First-principles data

Crystal, Space group, Method, Remark, "E_mix (ref. La₂GeMoO₈ and Y₂GeMoO₈, both I4̄) [meV per atom]"
LaYGeMoO8, I-4, r²SCAN, doubtful: the cell and its end members may not have kept one structure, 13.72